{"formula": "amorphous In-Ga-Zn-O (In:Ga:Zn = 3:1:1)", "case": "O atom (bonded to 2 In, 1 Ga and 1 Zn; 2.45 Å from the defect) at interstitial H (charge +1; as a hydroxyl; nearest metals Ga at 2.6 Å, In at 2.6 Å, In at 2.6 Å, In at 3.0 Å and Zn at 3.2 Å)", "xc": "r2SCAN", "remark": "not checked against measurements; a learned potential made the glass; without the cell's charged background, about 0.2 eV higher per unit of positive charge; with the core hole its sign may differ", "O 1s binding energy shift without final-state effects, relative to the O average in the defect-free film [eV]": 0.57, "change in the atom's initial-state O 1s binding energy on introducing the defect [eV]": 0.14}
{"formula": "amorphous In-Ga-Zn-O (In:Ga:Zn = 1:2:1)", "case": "O atom (bonded to 2 In and 1 Ga; 3.04 Å from the defect) at an O vacancy holding one H (charge +1; as H on metal; the missing O was bonded to 2 In and 1 Ga; nearest metals In at 2.0 Å, In at 2.1 Å, Ga at 3.0 Å, In at 3.3 Å and Zn at 3.3 Å)", "xc": "r2SCAN", "remark": "not checked against measurements; a learned potential made the glass; without the cell's charged background, about 0.2 eV higher per unit of positive charge; with the core hole its sign may differ", "O 1s binding energy shift without final-state effects, relative to the O average in the defect-free film [eV]": -0.06, "change in the atom's initial-state O 1s binding energy on introducing the defect [eV]": 0.27}
{"formula": "amorphous InGaZnO₄ generated with a cooling rate of 270 K/ps", "case": "O atom (bonded to 1 In, 1 Ga and 2 Zn; 3.09 Å from the defect) at an O vacancy (charge +2; the missing O was bonded to 3 In; nearest metals In at 2.3 Å, In at 2.5 Å, In at 2.7 Å, In at 3.2 Å and Ga at 3.5 Å)", "xc": "r2SCAN", "remark": "not checked against measurements; a learned potential made the glass; without the cell's charged background, about 0.2 eV higher per unit of positive charge; with the core hole its sign may differ", "O 1s binding energy shift without final-state effects, relative to the O average in the defect-free film [eV]": 0.35, "change in the atom's initial-state O 1s binding energy on introducing the defect [eV]": -0.01}
{"formula": "amorphous In-Ga oxide (In:Ga = 1:2)", "case": "O atom (bonded to 2 In and 1 Ga; 3.99 Å from the defect) at an O vacancy holding one H (charge -1; as H on metal; the missing O was bonded to 4 Ga; nearest metals Ga at 1.7 Å, Ga at 2.0 Å, Ga at 2.2 Å, Ga at 2.2 Å and Ga at 3.3 Å)", "xc": "r2SCAN", "remark": "not checked against measurements; a learned potential made the glass; it may ionize in a larger cell; metals trap two of the electrons, and in HSE06 such forms are almost never as stable as charge +1; without the cell's charged background, about 0.2 eV higher per unit of positive charge; with the core hole its sign may differ", "O 1s binding energy shift without final-state effects, relative to the O average in the defect-free film [eV]": 0.05, "change in the atom's initial-state O 1s binding energy on introducing the defect [eV]": 0.07}
{"formula": "amorphous indium-gallium oxide (1:1 In:Ga)", "case": "O atom (neighbours Ga at 1.99 Å (which has 4 O), In at 2.06 Å (5 O), In at 2.18 Å (6 O), In at 2.22 Å (7 O); 2.48 Å from the defect) at interstitial H (charge -1; as H on metal; nearest metals Ga at 1.7 Å, In at 2.0 Å, In at 2.7 Å, Ga at 3.0 Å and In at 3.6 Å)", "xc": "r2SCAN", "remark": "not checked against measurements; a learned potential made the glass; usually not the lowest form at this charge; without the cell's charged background, about 0.2 eV higher per unit of positive charge; with the core hole its sign may differ", "O 1s binding energy shift without final-state effects, relative to the O average in the defect-free film [eV]": -0.14, "change in the atom's initial-state O 1s binding energy on introducing the defect [eV]": -0.47}
{"formula": "amorphous In-Ga-Zn-O (In:Ga:Zn = 1:1:2)", "case": "O atom (bonded to 1 In, 1 Ga and 1 Zn; to 2 In and 1 Ga without the defect; 2.94 Å from the defect) at an O vacancy holding one H (charge -1; as H on metal; the missing O was bonded to 3 In and 1 Zn; nearest metals Zn at 1.9 Å, In at 2.2 Å, In at 2.6 Å, In at 3.1 Å and Zn at 3.7 Å)", "xc": "r2SCAN", "remark": "not checked against measurements; a learned potential made the glass; metals trap two of the electrons, and in HSE06 such forms are almost never as stable as charge +1; includes a lasting rearrangement of the glass; without the cell's charged background, about 0.2 eV higher per unit of positive charge; with the core hole its sign may differ", "O 1s binding energy shift without final-state effects, relative to the O average in the defect-free film [eV]": 0.00, "change in the atom's initial-state O 1s binding energy on introducing the defect [eV]": -0.29}
{"formula": "amorphous In-Ga-Zn-O (In:Ga:Zn = 2:1:2)", "case": "O atom (bonded to 1 In, 1 Ga and 2 Zn; 2.96 Å from the defect) at an O vacancy holding one H (charge +1; as H on metal; the missing O was bonded to 2 In, 1 Ga and 1 Zn; nearest metals Zn at 1.9 Å, In at 2.2 Å, Ga at 2.4 Å, In at 2.6 Å and Zn at 3.1 Å)", "xc": "r2SCAN", "remark": "not checked against measurements; a learned potential made the glass; without the cell's charged background, about 0.2 eV higher per unit of positive charge; with the core hole its sign may differ", "O 1s binding energy shift without final-state effects, relative to the O average in the defect-free film [eV]": 0.35, "change in the atom's initial-state O 1s binding energy on introducing the defect [eV]": 0.10}
{"formula": "amorphous In-Ga-Zn-O (In:Ga:Zn = 4:1:1)", "case": "O atom (bonded to 4 In; to 3 In without the defect; 3.07 Å from the defect) at an O vacancy holding two H (charge 0; as two H on metals; the missing O was bonded to 2 In, 1 Ga and 1 Zn; nearest metals Ga at 2.0 Å, In at 2.4 Å, Zn at 2.4 Å, In at 2.5 Å and In at 3.2 Å)", "xc": "r2SCAN", "remark": "not checked against measurements; a learned potential made the glass; with the core hole its sign may differ", "O 1s binding energy shift without final-state effects, relative to the O average in the defect-free film [eV]": -0.24, "change in the atom's initial-state O 1s binding energy on introducing the defect [eV]": -0.09}
{"formula": "amorphous indium-gallium oxide (3:1 In:Ga)", "case": "O atom (bonded to 3 In; 2.70 Å from the defect) at an O vacancy holding one H (charge +1; as H on metal; the missing O was bonded to 4 In; nearest metals In at 2.1 Å, In at 2.2 Å, In at 2.3 Å, In at 3.0 Å and Ga at 3.3 Å)", "xc": "r2SCAN", "remark": "not checked against measurements; a learned potential made the glass; without the cell's charged background, about 0.2 eV higher per unit of positive charge; with the core hole its sign may differ", "O 1s binding energy shift without final-state effects, relative to the O average in the defect-free film [eV]": -0.38, "change in the atom's initial-state O 1s binding energy on introducing the defect [eV]": 0.10}
{"formula": "amorphous In-Ga-Zn-O (In:Ga:Zn = 5:1:3)", "case": "O atom (bonded to 2 In and 2 Zn; to 3 In and 2 Zn without the defect; 3.06 Å from the defect) at an O vacancy (charge 0; the missing O was bonded to 2 In, 1 Ga and 1 Zn; nearest metals Ga at 1.7 Å, Zn at 1.7 Å, In at 2.5 Å, In at 3.0 Å and Ga at 3.5 Å)", "xc": "r2SCAN", "remark": "not checked against measurements; a learned potential made the glass; with the core hole its sign may differ", "O 1s binding energy shift without final-state effects, relative to the O average in the defect-free film [eV]": 0.08, "change in the atom's initial-state O 1s binding energy on introducing the defect [eV]": -0.24}
{"formula": "amorphous In-Ga-Zn-O (In:Ga:Zn = 2:1:1)", "case": "O atom (bonded to 4 In; 3.13 Å from the defect) at an O vacancy (charge +2; the missing O was bonded to 2 In and 1 Zn; nearest metals In at 2.2 Å, Zn at 2.4 Å, In at 2.4 Å, In at 3.1 Å and Zn at 3.2 Å)", "xc": "r2SCAN", "remark": "not checked against measurements; a learned potential made the glass; without the cell's charged background, about 0.2 eV higher per unit of positive charge; with the core hole its sign may differ", "O 1s binding energy shift without final-state effects, relative to the O average in the defect-free film [eV]": 0.27, "change in the atom's initial-state O 1s binding energy on introducing the defect [eV]": -0.08}
{"formula": "amorphous In-Ga-Zn oxide (In:Ga:Zn = 5:1:6)", "case": "O atom (bonded to 3 Zn; 3.59 Å from the defect) at interstitial H (charge -1; as H on metal; nearest metals Zn at 1.7 Å, Zn at 1.8 Å, Zn at 2.7 Å, Zn at 3.1 Å and Zn at 3.2 Å)", "xc": "r2SCAN", "remark": "not checked against measurements; a learned potential made the glass; usually not the lowest form at this charge; without the cell's charged background, about 0.2 eV higher per unit of positive charge; with the core hole its sign may differ", "O 1s binding energy shift without final-state effects, relative to the O average in the defect-free film [eV]": -0.85, "change in the atom's initial-state O 1s binding energy on introducing the defect [eV]": -0.09}
{"formula": "amorphous In-Ga-Zn-O (In:Ga:Zn = 2:2:1)", "case": "O atom (bonded to 1 In, 1 Ga and 2 Zn; 3.36 Å from the defect) at interstitial H (charge +1; as a hydroxyl; nearest metals Ga at 2.3 Å, Ga at 2.3 Å, Zn at 2.4 Å, Zn at 2.5 Å and In at 2.6 Å)", "xc": "r2SCAN", "remark": "not checked against measurements; a learned potential made the glass; includes a lasting rearrangement of the glass; without the cell's charged background, about 0.2 eV higher per unit of positive charge; with the core hole its sign may differ", "O 1s binding energy shift without final-state effects, relative to the O average in the defect-free film [eV]": -0.09, "change in the atom's initial-state O 1s binding energy on introducing the defect [eV]": -0.12}
{"formula": "amorphous In-Zn oxide (In:Zn = 1:3)", "case": "O atom (bonded to 1 In and 4 Zn; 2.99 Å from the defect) at an O vacancy (charge 0; the missing O was bonded to 1 In and 3 Zn; nearest metals Zn at 1.7 Å, Zn at 1.9 Å, In at 2.2 Å, Zn at 2.4 Å and Zn at 3.1 Å)", "xc": "r2SCAN", "remark": "not checked against measurements; a learned potential made the glass; it may ionize in a larger cell; with the core hole its sign may differ", "O 1s binding energy shift without final-state effects, relative to the O average in the defect-free film [eV]": 0.57, "change in the atom's initial-state O 1s binding energy on introducing the defect [eV]": 0.24}
{"formula": "amorphous In-Ga-Zn-O (In:Ga:Zn = 1:1:4)", "case": "O atom (bonded to 1 Ga and 3 Zn; 3.97 Å from the defect) at interstitial H (charge -1; as H on metal; nearest metals In at 1.8 Å, Ga at 2.4 Å, Zn at 2.6 Å, Zn at 2.7 Å and Ga at 3.3 Å)", "xc": "r2SCAN", "remark": "not checked against measurements; a learned potential made the glass; usually not the lowest form at this charge; without the cell's charged background, about 0.2 eV higher per unit of positive charge; with the core hole its sign may differ", "O 1s binding energy shift without final-state effects, relative to the O average in the defect-free film [eV]": 0.27, "change in the atom's initial-state O 1s binding energy on introducing the defect [eV]": 0.01}
{"formula": "amorphous In₂O₃", "case": "O atom (bonded to 4 In; 3.66 Å from the defect) at an O vacancy holding two H (charge 0; as two H on metals; the missing O was bonded to 4 In; nearest metals In at 2.1 Å, In at 2.4 Å, In at 2.7 Å, In at 2.8 Å and In at 3.5 Å)", "xc": "r2SCAN", "remark": "not checked against measurements; a learned potential made the glass; includes a lasting rearrangement of the glass; with the core hole its sign may differ", "O 1s binding energy shift without final-state effects, relative to the O average in the defect-free film [eV]": 0.12, "change in the atom's initial-state O 1s binding energy on introducing the defect [eV]": -0.10}